Simulation summary

compound	symmetry	case	method	remark	result
CdVO3	I4/mcm	-	PBEsol+SOC	-	computed Eg 0.0 eV
Ba₂UCrO₆	Fm3̄m	-	MACE-MPA-0 (machine-learned potential)	-	atomic volume 15 Å^3/atom
YAl₃O₆	R3̄	-	MACE-MPA-0 (machine-learned potential)	-	polycrystalline shear modulus in the Voigt-Reuss-Hill approximation 99.85 GPa; Young's modulus (Voigt–Reuss–Hill average) 251.5 GPa; c11 384.1 GPa; c12 127.2 GPa; c13 66.42 GPa; c33 304.2 GPa
MgScIr₄	F4̄3m	-	DFT (PBEsol)	-	atomic volume 16 Å^3/atom
BaGe₃O₄	P6̄2c	(101̄0)-plane biaxial strain: +1.6%	DFT (PBEsol)	-	reciprocal of the direction-averaged inverse hole effective mass 0.832 m_0; E_strain 2.357 meV/atom; avg. in-plane stress (+ = tension) 1.471 GPa
Sr₂HfPtO₆	Fm3̄m	-	mBJ	-	median of the optical transition energies 8.184 eV
CuInTe2	I-42d	-1.5% uniaxial strain along [001]	DFT (PBEsol)	-	E_strain 0.767 meV/atom; uniaxial stress (+ tensile, − compressive) -0.524 GPa
PtCu₅Co₄	P3m1	-	GAM	doubtful: it includes the strain energy of another functional's geometry	formation enthalpy 0.1 eV/atom
Hf5Zn3	P4/mmm	-1% biaxial strain in the (001) plane	OFR2	-	mean density of states in a window of roughly ±0.2 eV centred on EF 0.613 states/eV per atom
Zn₆NAsBi₂	Fm3̄m	-	r2SCAN meta-GGA	-	atomic volume 19 Å^3/atom
Pr₂Fe₃CoSi₄	P4mm	-	DFT (PBE)	-	atomic volume 16 Å^3/atom
AgCuIn₂Se₄	I4̄2m	-	MACE-MPA-0 (machine-learned potential)	-	lowest Γ-point phonon frequency excluding acoustic modes (imaginary reported as negative) 37.16 cm-1